First-principles data

compound & system & method & remark & result \\
\hline
bare tetragonal W2N(001), β-Mo2N-type & MoO2Cl2 adsorbed on a full inhibitor layer of (dimethylamino)trimethylsilane (bound by SiMe3(NMe2) → SiC5H14N* + ½ H2; 2.0 per nm²), less one molecule per cell,, 1.46 nm² surface unit cell & transition-state theory on rev-vdW-DF2//r²SCAN+rVV10 & not checked against measurements; a better pose may have been missed; its electronic state is in doubt; the slab has a lower form; with estimated vibrations & Arrhenius desorption activation energy of the intact molecule at 400 °C 5.08 eV; log10 of the rate coefficient for molecular desorption in s⁻¹ at 250 °C -29.5; log10 of the rate coefficient for molecular desorption in s⁻¹ at 400 °C -18.6; log10 of the rate coefficient for molecular desorption in s⁻¹ at 550 °C -11.7 \\
β-Si3N4(0001) with 6.0 OH and 6.0 NH per nm², carrying the product of O-H* + RuCp2 → O-Ru(C5H5)* + CpH & H2 adsorbed, 1.50 nm² surface unit cell & transition-state theory on ωB97M-V//r²SCAN+rVV10 & not checked against measurements; the slab has a lower form & Arrhenius desorption activation energy of the intact molecule at 250 °C 0.47 eV; log10 of the rate coefficient for molecular desorption in s⁻¹ at 150 °C 9.7; log10 of the rate coefficient for molecular desorption in s⁻¹ at 250 °C 10.8; log10 of the rate coefficient for molecular desorption in s⁻¹ at 350 °C 11.5; log10 of the rate coefficient for molecular desorption in s⁻¹ at 450 °C 12.0 \\
bare TiN(100) surface & trimethylgallium adsorbed on a full inhibitor layer of aniline (bound by aniline → C6H6N* + ½ H2; 4.5 per nm²), less one molecule per cell,, 1.78 nm² surface unit cell & transition-state theory on r²SCAN+rVV10 & not checked against measurements; with estimated vibrations & Arrhenius desorption activation energy of the intact molecule at 250 °C 0.70 eV; log10 of the frequency factor for molecular desorption in s⁻¹ at 250 °C 16.1; log10 of the rate coefficient for molecular desorption in s⁻¹ at 150 °C 7.7; log10 of the rate coefficient for molecular desorption in s⁻¹ at 250 °C 9.3; log10 of the rate coefficient for molecular desorption in s⁻¹ at 350 °C 10.4 \\
clean (110) surface of tungsten & MoF6 adsorbed on a full inhibitor layer of butylphosphonic acid (bound by BuPO3H2 → PC4H10O3* + ½ H2; 5.4 per nm²), 1.48 nm² surface unit cell & transition-state theory on rev-vdW-DF2//r²SCAN+rVV10 & not checked against measurements; each molecule is taken to wait as the bound ion; the adsorbed precursor is ionized, so this holds only at about one per cell; with estimated vibrations & Arrhenius desorption activation energy of the intact molecule at 400 °C 1.56 eV; log10 of the rate coefficient for molecular desorption in s⁻¹ at 250 °C 0.3; log10 of the rate coefficient for molecular desorption in s⁻¹ at 400 °C 3.6; log10 of the rate coefficient for molecular desorption in s⁻¹ at 550 °C 5.7 \\
methyl-terminated amorphous SiO2 with residual OH (2.8 Si-CH3 and 1.4 OH per nm²), a model of SiOCH & tris(tert-butoxy)(hydroxy)silane adsorbed on a full inhibitor layer of (dimethylamino)trimethylsilane (bound by SiMe3(NMe2) + H* → SiC3H9* + C2H7N; 0.7 per nm²), 1.45 nm² surface unit cell & transition-state theory on ωB97M-V//r²SCAN+rVV10 & not checked against measurements; one patch of a glass that a learned potential made; the slab may have a lower form; with estimated vibrations & Arrhenius desorption activation energy of the intact molecule at 250 °C 0.92 eV; log10 of the rate coefficient for molecular desorption in s⁻¹ at 150 °C 8.7; log10 of the rate coefficient for molecular desorption in s⁻¹ at 250 °C 10.8; log10 of the rate coefficient for molecular desorption in s⁻¹ at 350 °C 12.2 \\
clean (111) surface of copper & TiI4 adsorbed, 0.88 nm² surface unit cell & transition-state theory on r²SCAN+rVV10 & - & Arrhenius desorption activation energy of the intact molecule at 250 °C 3.13 eV; log10 of the frequency factor for molecular desorption in s⁻¹ at 250 °C 16.9; log10 of the rate coefficient for molecular desorption in s⁻¹ at 150 °C -20.3; log10 of the rate coefficient for molecular desorption in s⁻¹ at 250 °C -13.2; log10 of the rate coefficient for molecular desorption in s⁻¹ at 350 °C -8.4; log10 of the rate coefficient for molecular desorption in s⁻¹ at 450 °C -4.9 \\
OH-terminated monoclinic HfO2(-111) (2.3 terminal and 2.3 bridging OH nm⁻²) & HfCl4 adsorbed on a full inhibitor layer of aniline (bound by aniline + OH* → C6H6N* + H2O; 4.6 per nm²), less one molecule per cell,, 1.31 nm² surface unit cell & transition-state theory on optB88-vdW//r²SCAN+rVV10 & not checked against measurements; with estimated vibrations & Arrhenius desorption activation energy of the intact molecule at 250 °C 0.67 eV; log10 of the rate coefficient for molecular desorption in s⁻¹ at 150 °C 10.5; log10 of the rate coefficient for molecular desorption in s⁻¹ at 250 °C 12.0; log10 of the rate coefficient for molecular desorption in s⁻¹ at 350 °C 13.0 \\
(2×2)-O/Ru(0001) with 1/4 ML of O at hcp sites & MoCl5 adsorbed on a full inhibitor layer of aniline (bound by aniline → C6H6N* + ½ H2; 4.0 per nm²), 1.76 nm² surface unit cell & transition-state theory on r²SCAN+rVV10 & not checked against measurements; each molecule is taken to wait as the bound ion; the adsorbed precursor is ionized, so this holds only at about one per cell; with estimated vibrations & Arrhenius desorption activation energy of the intact molecule at 400 °C 1.52 eV; log10 of the frequency factor for molecular desorption in s⁻¹ at 400 °C 16.8; log10 of the rate coefficient for molecular desorption in s⁻¹ at 250 °C 2.2; log10 of the rate coefficient for molecular desorption in s⁻¹ at 400 °C 5.5; log10 of the rate coefficient for molecular desorption in s⁻¹ at 550 °C 7.5 \\
clean (110) surface of molybdenum & dicarbonyl(cyclopentadienyl)cobalt adsorbed, 1.12 nm² surface unit cell & transition-state theory on optB88-vdW//r²SCAN+rVV10 & not checked against measurements; a structure isn't fully relaxed; the adsorbed molecule has a nearly broken bond & Arrhenius desorption activation energy of the intact molecule at 250 °C 4.21 eV; log10 of the rate coefficient for molecular desorption in s⁻¹ at 150 °C -30.2; log10 of the rate coefficient for molecular desorption in s⁻¹ at 250 °C -20.6; log10 of the rate coefficient for molecular desorption in s⁻¹ at 350 °C -14.1; log10 of the rate coefficient for molecular desorption in s⁻¹ at 450 °C -9.5 \\
amorphous WO3 with 4.1 OH per nm² (a model of tungsten's native oxide), carrying the product of O-H* + RuCp2 → O-Ru(C5H5)* + CpH & H2 adsorbed, 1.46 nm² surface unit cell & transition-state theory on optB88-vdW//r²SCAN+rVV10 & not checked against measurements; one patch of a glass that a learned potential made; the precursor's own reaction is doubtful & Arrhenius desorption activation energy of the intact molecule at 250 °C 0.02 eV; log10 of the rate coefficient for molecular desorption in s⁻¹ at 150 °C 11.8; log10 of the rate coefficient for molecular desorption in s⁻¹ at 250 °C 11.9; log10 of the rate coefficient for molecular desorption in s⁻¹ at 350 °C 11.9; log10 of the rate coefficient for molecular desorption in s⁻¹ at 450 °C 11.9 \\
amorphous MoO3 with 4.1 OH per nm² (a model of molybdenum's native oxide) & Mo(C6H6)2 adsorbed, 1.46 nm² cell & transition-state theory on rev-vdW-DF2//r²SCAN+rVV10 & not checked against measurements; a structure isn't fully relaxed; one patch of a glass that a learned potential made & Arrhenius desorption activation energy of the intact molecule at 250 °C 1.85 eV; log10 of the rate coefficient for molecular desorption in s⁻¹ at 150 °C -4.5; log10 of the rate coefficient for molecular desorption in s⁻¹ at 250 °C -0.3; log10 of the rate coefficient for molecular desorption in s⁻¹ at 350 °C 2.5; log10 of the rate coefficient for molecular desorption in s⁻¹ at 450 °C 4.6 \\
dimerized Si(100)-(2×1) slab bearing one OH per dimer along one side of the row and one H per dimer along the other & tetrakis(dimethylamido)hafnium adsorbed on a full inhibitor layer of (dimethylamino)trimethylsilane (bound by SiMe3(NMe2) + H* → SiC3H9* + C2H7N; 3.4 per nm²), less one molecule per cell,, 1.18 nm² surface unit cell & transition-state theory on rev-vdW-DF2//r²SCAN+rVV10 & not checked against measurements; with estimated vibrations & Arrhenius desorption activation energy of the intact molecule at 250 °C 0.67 eV; log10 of the rate coefficient for molecular desorption in s⁻¹ at 150 °C 11.1; log10 of the rate coefficient for molecular desorption in s⁻¹ at 250 °C 12.6 \\
amorphous Si2N2O substrate exposing 1.7 NH2, 3.4 OH and 3.4 NH sites per square nanometer & tetrakis(dimethylamido)hafnium adsorbed on a full inhibitor layer of (dimethylamino)trimethylsilane (bound by SiMe3(NMe2) + H* → SiC3H9* + C2H7N; 2.5 per nm²), less one molecule per cell,, 1.18 nm² surface unit cell & transition-state theory on ωB97M-V//r²SCAN+rVV10 & not checked against measurements; one patch of a glass that a learned potential made; the slab has a lower form; with estimated vibrations & Arrhenius desorption activation energy of the intact molecule at 250 °C 0.83 eV; log10 of the rate coefficient for molecular desorption in s⁻¹ at 150 °C 9.2; log10 of the rate coefficient for molecular desorption in s⁻¹ at 250 °C 11.1; log10 of the rate coefficient for molecular desorption in s⁻¹ at 350 °C 12.4 \\
AlN(0001), with NH2 on three in four of the top Al atoms and NH3 on the rest, carrying the product of Ru(PhEt)(Et-chd) → Ru(PhEt)* + Et-chd & H2 adsorbed, 1.00 nm² surface unit cell & transition-state theory on rev-vdW-DF2//r²SCAN+rVV10 & not checked against measurements; includes a rearrangement of the surface; the polar slab has an unscreened field; the precursor's own reaction is doubtful & Arrhenius desorption activation energy of the intact molecule at 250 °C 0.02 eV; log10 of the rate coefficient for molecular desorption in s⁻¹ at 150 °C 12.0; log10 of the rate coefficient for molecular desorption in s⁻¹ at 250 °C 12.0; log10 of the rate coefficient for molecular desorption in s⁻¹ at 350 °C 12.1; log10 of the rate coefficient for molecular desorption in s⁻¹ at 450 °C 12.1 \\
bare cubic TaN(100), distorted & pentakis(dimethylamido)tantalum adsorbed on a full inhibitor layer of aniline (bound by aniline → C6H6N* + ½ H2; 3.9 per nm²), less one molecule per cell,, 1.54 nm² surface unit cell & transition-state theory on rev-vdW-DF2//r²SCAN+rVV10 & not checked against measurements; its electronic state is in doubt; the ideal slab's distortion is peculiar to this cell; with estimated vibrations & Arrhenius desorption activation energy of the intact molecule at 250 °C 0.75 eV; log10 of the rate coefficient for molecular desorption in s⁻¹ at 150 °C 10.7; log10 of the rate coefficient for molecular desorption in s⁻¹ at 250 °C 12.4 \\
clean (0001) surface of cobalt & bis(ethylbenzene)molybdenum adsorbed, 1.47 nm² surface unit cell & transition-state theory on optB88-vdW//r²SCAN+rVV10 & not checked against measurements; a structure isn't fully relaxed; the adsorbed molecule has a nearly broken bond & Arrhenius desorption activation energy of the intact molecule at 250 °C 1.78 eV; log10 of the rate coefficient for molecular desorption in s⁻¹ at 150 °C -3.7; log10 of the rate coefficient for molecular desorption in s⁻¹ at 250 °C 0.3; log10 of the rate coefficient for molecular desorption in s⁻¹ at 350 °C 3.1; log10 of the rate coefficient for molecular desorption in s⁻¹ at 450 °C 5.0 \\